Simulation summary

1. OH⁻-mediated Si–O bond scission in the SiO2 model cluster Si(OSiH3)2F-OSiH3 in water, explicit solvation by 3 further H2O, 1 mol dm⁻³ etchant, by an associative mechanism: r2SCAN-D4/SMD//B3LYP-D4 (remark: this method missed its lab check; no saddle was found, so a constrained structure stands in for it) Gibbs energy of activation Δ‡G for TS1 measured from the isolated reactants (formation of the Si-O bond, 25 °C) 39.3 kJ mol⁻¹
2. aqueous cleavage of the Si-O bond of Si(OPO(OH)2)(OSiH3)2-OSiH3 (a cluster model of SiO2) by H3PO4, explicit solvation by 3 further H2O, 1 mol dm⁻³ etchant, by an associative mechanism: PBE0-D3(BJ)/SMD//B3LYP-D4 (remark: this method missed its lab check; in ωB97M-V/SMD it lies below a neighboring minimum, so is no barrier from that side) activation free energy ΔG‡ from the isolated reactants to TS1 at 25 °C (H transfer with formation of the Si-O bond) 8.7 kJ mol⁻¹, ΔG of TS2 vs. separated reactants (H transfer, 25 °C) 20.9 kJ mol⁻¹
3. Si-H bond cleavage in SiH2(GeH3)-H (SiGe cluster model) by aqueous HF, explicit solvation by 3 further H2O, 1 mol dm⁻³ etchant, by an associative mechanism: LC-ωPBE-D3(BJ)/SMD//B3LYP-D4 (remark: this method missed its lab check; in ωB97M-V/SMD it lies below a neighboring minimum, so is no barrier from that side) relative Gibbs free energy of TS1 (Si-F bond forming and 2 H transfers, 25 °C, separated reactants set to zero) 75.7 kJ mol⁻¹
4. the aqueous cleavage of the Ge-O bond of Ge(OH)F2-OGe(OH)3 (a cluster model of GeO2) by HF with H3O⁺, 3 further explicit waters, etchant at 1 mol/L, its parts already together, associative path: ωB97M-V/SMD//B3LYP-D4 (remark: this method missed its lab check; in ωB97M-V/SMD it lies below a neighboring minimum, so is no barrier from that side) activation free energy ΔG‡ from the isolated reactants to TS1 at 25 °C (H transfer with formation of the Ge-F bond) 24.4 kJ mol⁻¹, free energy of the third activated complex (H transfer) relative to the sum of the individual reactant free energies at 25 °C -22.1 kJ mol⁻¹
5. breaking of the Ge-Si bond in a cluster model of SiGe, Ge(OH)3-SiH3, on reaction with HF in the aqueous phase, explicit solvation by 3 further H2O, 1 mol dm⁻³ etchant, by an associative mechanism: r2SCAN-D4/SMD//B3LYP-D4 (remark: this method missed its lab check; in ωB97M-V/SMD it lies below a neighboring minimum, so is no barrier from that side) relative Gibbs free energy of TS1 (Ge-F bond forming and 2 H transfers, 25 °C, separated reactants set to zero) 29.9 kJ mol⁻¹, ΔG_TS2 relative to the free reactants (Ge-Si breaking, T = 25 °C) 158.6 kJ mol⁻¹, ΔG‡ of TS3 (step with 2 H transfers) with respect to the separated reactants at 25 °C 150.2 kJ mol⁻¹
6. oxidation by aqueous HO2⁻ of the Ge–Ge bond in germanium modeled as a GeF3–GeH3 cluster, 3 extra explicit H2O, [etchant] = 1 M, multistep oxidation pathway: LC-ωPBE-D3(BJ)/SMD//B3LYP-D4 (remark: this method missed its lab check; no saddle was found, so a constrained structure stands in for it; in ωB97M-V/SMD it lies below a neighboring minimum, so is no barrier from that side) Gibbs energy of activation Δ‡G for TS1 measured from the isolated reactants (formation of the Ge-O bond, 25 °C) 21.4 kJ mol⁻¹
7. aqueous cleavage of the Ge-Si bond of Ge(OSiH3)3-SiH3 (a cluster model of SiGe under its native oxide) by F⁻, explicit solvation by 3 further H2O, 1 mol dm⁻³ etchant, by an associative mechanism: ωB97M-V/SMD//B3LYP-D4 (remark: this method missed its lab check; no saddle was found, so a constrained structure stands in for it; in ωB97M-V/SMD it lies below a neighboring minimum, so is no barrier from that side) Gibbs energy of activation Δ‡G for TS1 measured from the isolated reactants (formation of the Ge-F bond, 25 °C) 27.9 kJ mol⁻¹
8. aqueous cleavage of the Ge-Ge bond of GeH2(GeH3)-GeH3 (a cluster model of germanium) by water (helped by ethylenediamine), 3 additional explicit water molecules, 1 M etchant, direct pathway without adduct formation: PBE0-D3(BJ)/SMD//B3LYP-D4 (remark: this method missed its lab check; no saddle was found, so a constrained structure stands in for it) Gibbs energy of the first transition state relative to the separated reactants (Ge-O forms, Ge-Ge breaks and 2 H transfers, 25 °C) 120.7 kJ/mol
9. aqueous-phase oxidation of GeH3-SiH3 (a model cluster for SiGe) with H2O2 at the Ge-Si bond, 3 extra explicit H2O, [etchant] = 1 M, multistep oxidation pathway: PBE0-D3(BJ)/SMD//B3LYP-D4 (remark: this method missed its lab check; in ωB97M-V/SMD it lies below a neighboring minimum, so is no barrier from that side) relative Gibbs free energy of TS1 (Si-O bond forming and 2 H transfers, 25 °C, separated reactants set to zero) 92.8 kJ mol⁻¹
10. H3PO4-assisted hydrolysis of the B-O bond in BF2-OSi(OH)3 (a borosilicate glass cluster model) in aqueous solution, explicit solvation by 3 further H2O, 1 mol dm⁻³ etchant, by an associative mechanism: r2SCAN-D4/SMD//B3LYP-D4 (remark: this method missed its lab check; no saddle was found, so a constrained structure stands in for it; in ωB97M-V/SMD it lies below a neighboring minimum, so is no barrier from that side) Gibbs energy of activation Δ‡G for TS1 measured from the isolated reactants (formation of the B-O bond, 25 °C) 4.5 kJ mol⁻¹
11. Si–Si bond rupture in aqueous medium with OH⁻ as the etching species (silicon represented by the cluster SiH(SiH3)F–SiH3), explicit solvation by 3 further H2O, 1 mol dm⁻³ etchant, by an associative mechanism: ωB97M-V/C-PCM//B3LYP-D4 (remark: this method missed its lab check; in ωB97M-V/SMD it lies below a neighboring minimum, so is no barrier from that side) relative Gibbs free energy of TS1 (Si-O bond forming and 2 H transfers, 25 °C, separated reactants set to zero) 29.7 kJ mol⁻¹, free energy of the third activated complex (H transfer) relative to the sum of the individual reactant free energies at 25 °C -14.2 kJ mol⁻¹
12. breaking of the Ga-N bond in a cluster model of GaN, GaCl2(H2O)-NH2, on reaction with H3PO4 in the aqueous phase, extra explicit waters: 3, etchant: 1 M, path: new group binds to the metal first: LC-ωPBE-D3(BJ)/SMD//B3LYP-D4 (remark: this method missed its lab check; in ωB97M-V/SMD it lies below a neighboring minimum, so is no barrier from that side; includes the metal's uptake of water; the metal may hold too few waters) Gibbs energy of activation Δ‡G for TS1 measured from the isolated reactants (formation of the Ga-O bond, 25 °C) 22.2 kJ mol⁻¹
13. aqueous oxidation of the Si-C bond of Si(OSiH3)3-CH3 (a cluster model of a low-k organosilicate) by peracetic acid, 3 extra explicit H2O, [etchant] = 1 M, multistep oxidation pathway: ωB97M-V/C-PCM//B3LYP-D4 (remark: this method missed its lab check; in ωB97M-V/SMD it lies below a neighboring minimum, so is no barrier from that side) relative Gibbs free energy of TS1 (Si-O bond forming and 3 H transfers, 25 °C, separated reactants set to zero) 101.8 kJ mol⁻¹
14. Si–C bond oxidation by H2O2 in aqueous solution for the Si(OH)3-CH3 cluster model of low-k organosilicate glass, 3 extra explicit H2O, [etchant] = 1 M, multistep oxidation pathway: ωB97M-V/C-PCM//B3LYP-D4 (remark: this method missed its lab check; in ωB97M-V/SMD it lies below a neighboring minimum, so is no barrier from that side) relative Gibbs free energy of TS1 (Si-O bond forming and 2 H transfers, 25 °C, separated reactants set to zero) 105.0 kJ mol⁻¹
15. NH2O⁻-mediated Si–Ge bond scission in the SiGe model cluster SiH2(GeH3)-GeH3 in water, explicit solvation by 3 further H2O, 1 mol dm⁻³ etchant, by an associative mechanism: r2SCAN-D4/SMD//B3LYP-D4 (remark: this method missed its lab check; no saddle was found, so a constrained structure stands in for it) Gibbs energy of activation Δ‡G for TS1 measured from the isolated reactants (formation of the Si-O bond, 25 °C) 29.6 kJ mol⁻¹
16. breaking of the Ga-N bond in a cluster model of GaN, Ga(OH)2(H2O)-NHGa(OH)2(H2O), on reaction with HCl in the aqueous phase, extra explicit H2O: 3, etchant: 1 mol/L, preassociated, pathway: metal binds incoming ligand first: LC-ωPBE-D3(BJ)/SMD//B3LYP-D4 (remark: this method missed its lab check; no saddle was found, so a constrained structure stands in for it; includes the metal's uptake of water; the metal may hold too few waters; forms with a further bridge, which can be much lower, were left out) Gibbs energy of activation Δ‡G for TS1 measured from the isolated reactants (formation of the Ga-Cl bond, 25 °C) -20.7 kJ mol⁻¹
17. cleavage of the Ge–H bond in the GeH2(SiH3)–H cluster model of SiGe by OH⁻ in aqueous solution, 3 additional explicit water molecules, 1 M etchant, direct pathway without adduct formation: r2SCAN-D4/SMD//B3LYP-D4 (remark: this method missed its lab check; no saddle was found, so a constrained structure stands in for it) free energy of activation for step 1 (Ge-H bond rupture with Ge-O bond formation) relative to the separate reactants at 25 °C 119.2 kJ mol⁻¹
18. OH⁻-mediated Si–O bond scission in the SiO2 model cluster SiF3-OSi(OSiH3)3 in water, explicit solvation by 3 further H2O, 1 mol dm⁻³ etchant, by an associative mechanism: PBE0-D3(BJ)/SMD//B3LYP-D4 (remark: this method missed its lab check; no saddle was found, so a constrained structure stands in for it) activation free energy ΔG‡ from the isolated reactants to TS1 at 25 °C (H transfer with formation of the Si-O bond) 37.7 kJ mol⁻¹
19. the aqueous cleavage of the Si-O bond of Si(OH)2F-OSi(OH)3 (a cluster model of SiO2) by water (helped by HF), 3 further explicit waters, etchant at 1 mol/L, associative path: ωB97M-V/C-PCM//B3LYP-D4 (remark: this method missed its lab check; in ωB97M-V/SMD it lies below a neighboring minimum, so is no barrier from that side) Gibbs energy of activation Δ‡G for TS1 measured from the isolated reactants (formation of the Si-O bond, 25 °C) 43.8 kJ mol⁻¹
20. Si–O bond cleavage by aqueous OH⁻ at SiF2-O in the SiF2O(SiH2O) ring (a cluster model of strained SiO2), explicit solvation by 3 further H2O, 1 mol dm⁻³ etchant, by an associative mechanism: DLPNO-CCSD(T)/CBS//B3LYP-D4 plus ωB97M-V/SMD solvation (remark: this method missed its lab check; no saddle was found, so a constrained structure stands in for it; in ωB97M-V/SMD it lies below a neighboring minimum, so is no barrier from that side) activation free energy ΔG‡ from the isolated reactants to TS1 at 25 °C (H transfer with formation of the Si-O bond) 37.1 kJ mol⁻¹
21. the aqueous cleavage of the Ge-O bond of GeF3-OSiH3 (a cluster model of SiGe's oxide) by HF2⁻, 3 further explicit waters, etchant at 1 mol/L, associative path: r2SCAN-D4/SMD//B3LYP-D4 (remark: this method missed its lab check; no saddle was found, so a constrained structure stands in for it; in ωB97M-V/SMD it lies below a neighboring minimum, so is no barrier from that side) Gibbs energy of activation Δ‡G for TS1 measured from the isolated reactants (formation of the Ge-F bond, 25 °C) 24.3 kJ mol⁻¹
22. the aqueous cleavage of the Si-Si bond of Si(OH)3-SiH3 (a cluster model of silicon) by water, 2 further explicit waters, in pure water, associative path: r2SCAN-D4/SMD//B3LYP-D4 (remark: this method missed its lab check; in ωB97M-V/SMD it lies below a neighboring minimum, so is no barrier from that side) relative Gibbs free energy of TS1 (Si-O bond forming and 2 H transfers, 25 °C, separated reactants set to zero) 78.2 kJ mol⁻¹, ΔG of TS2 vs. separated reactants (H transfer, 25 °C) 76.8 kJ mol⁻¹, relative Gibbs energy of TS4 (hydrogen transfer, 25 °C, separated reactants taken as zero) 66.5 kJ mol⁻¹
23. the aqueous cleavage of the Si-C bond of SiF3-CH3 (a cluster model of a low-k organosilicate) by F⁻, 1 further explicit water, etchant at 1 mol/L, associative path: PBE0-D3(BJ)/SMD//B3LYP-D4 (remark: this method missed its lab check; no saddle was found, so a constrained structure stands in for it; in ωB97M-V/SMD it lies below a neighboring minimum, so is no barrier from that side; with so few waters the separated reactants lie too high, so the etchant seems too reactive) Gibbs energy of activation Δ‡G for TS1 measured from the isolated reactants (formation of the Si-F bond, 25 °C) 28.4 kJ mol⁻¹
24. aqueous cleavage of the Si-H bond of Si(SiH3)(CH3)(OH)-H (a cluster model of silicon with carbon) by F⁻, explicit solvation by 3 further H2O, 1 mol dm⁻³ etchant, by an associative mechanism: ωB97M-V/SMD//B3LYP-D4 (remark: this method missed its lab check; in ωB97M-V/SMD it lies below a neighboring minimum, so is no barrier from that side) Gibbs energy of activation Δ‡G for TS1 measured from the isolated reactants (formation of the Si-F bond, 25 °C) 43.3 kJ mol⁻¹, free energy of the third activated complex (H transfer) relative to the sum of the individual reactant free energies at 25 °C 66.2 kJ mol⁻¹
25. the aqueous oxidation of the Si-H bond of SiH(GeH3)F-H (a cluster model of SiGe) by H2O2, 3 further explicit waters, etchant at 1 mol/L, multistep oxidation: DLPNO-CCSD(T)/CBS//B3LYP-D4 plus ωB97M-V/SMD solvation (remark: this method missed its lab check; in ωB97M-V/SMD it lies below a neighboring minimum, so is no barrier from that side) activation free energy ΔG‡ from the isolated reactants to TS1 at 25 °C (H transfer with formation of the Si-O bond) 46.5 kJ mol⁻¹
26. HF-induced Si-Br cleavage in SiH2(SiH3)-Br (halogen-etched Si cluster model, aqueous), explicit solvation by 3 further H2O, 1 mol dm⁻³ etchant, by an associative mechanism: DLPNO-CCSD(T)/CBS//B3LYP-D4 plus ωB97M-V/SMD solvation (remark: this method missed its lab check; in ωB97M-V/SMD it lies below a neighboring minimum, so is no barrier from that side) relative Gibbs free energy of TS1 (Si-F bond forming and 2 H transfers, 25 °C, separated reactants set to zero) 36.2 kJ mol⁻¹
27. wet-chemical oxidation by aqueous HO2⁻ of the Si-H bond in Si(OH)F2-H, 3 extra explicit H2O, [etchant] = 1 M, multistep oxidation pathway: DLPNO-CCSD(T)/CBS//B3LYP-D4 plus ωB97M-V/SMD solvation (remark: this method missed its lab check; the vibrations don't confirm a saddle) Gibbs energy of activation Δ‡G for TS1 measured from the isolated reactants (formation of the Si-O bond, 25 °C) 28.6 kJ mol⁻¹
28. OH⁻-mediated Ge–Si bond scission in the SiGe model cluster Ge(SiH3)F2-SiH3 in water, explicit solvation by 3 further H2O, 1 mol dm⁻³ etchant, by an associative mechanism: PBE0-D3(BJ)/SMD//B3LYP-D4 (remark: this method missed its lab check; no saddle was found, so a constrained structure stands in for it) Gibbs energy of activation Δ‡G for TS1 measured from the isolated reactants (formation of the Ge-O bond, 25 °C) 34.7 kJ mol⁻¹
29. Si-N bond breaking by H2O (NH3-assisted, aqueous, Si3N4 cluster model Si(NH2)3-NH2), explicit solvation by 3 further H2O, 1 mol dm⁻³ etchant, by an associative mechanism: ωB97M-V/SMD//B3LYP-D4 (remark: this method missed its lab check; in ωB97M-V/SMD it lies below a neighboring minimum, so is no barrier from that side) activation free energy ΔG‡ from the isolated reactants to TS1 at 25 °C (H transfer with formation of the Si-O bond) 67.3 kJ mol⁻¹, ΔG of TS2 vs. separated reactants (H transfer, 25 °C) 68.8 kJ mol⁻¹
30. HF2⁻-mediated Si–O bond scission in the SiO2 model cluster SiF3-OSiF3 in water, explicit solvation by 3 further H2O, 1 mol dm⁻³ etchant, by an associative mechanism: LC-ωPBE-D3(BJ)/SMD//B3LYP-D4 (remark: this method missed its lab check; no saddle was found, so a constrained structure stands in for it) activation free energy ΔG‡ from the isolated reactants to TS1 at 25 °C (H transfer with formation of the Si-O bond) 60.7 kJ mol⁻¹
31. aqueous cleavage of the Ge-O bond of GeH2(GeH3)-OH (a cluster model of germanium) by F⁻, explicit solvation by 3 further H2O, 1 mol dm⁻³ etchant, by an associative mechanism: ωB97M-V/SMD//B3LYP-D4 (remark: this method missed its lab check; no saddle was found, so a constrained structure stands in for it) Gibbs energy of activation Δ‡G for TS1 measured from the isolated reactants (formation of the Ge-F bond, 25 °C) 65.4 kJ mol⁻¹, ΔG_TS2 relative to the free reactants (Ge-O breaking, T = 25 °C) 79.5 kJ mol⁻¹
32. oxidation by aqueous HO2⁻ of the Ge–Ge bond in germanium modeled as a Ge(GeH3)3–GeH3 cluster, 3 extra explicit H2O, [etchant] = 1 M, multistep oxidation pathway: LC-ωPBE-D3(BJ)/SMD//B3LYP-D4 (remark: this method missed its lab check; no saddle was found, so a constrained structure stands in for it) TS1 Gibbs energy minus the sum of the isolated reactant Gibbs energies (Ge-O formation, Ge-Ge scission, T = 25 °C) 100.8 kJ mol⁻¹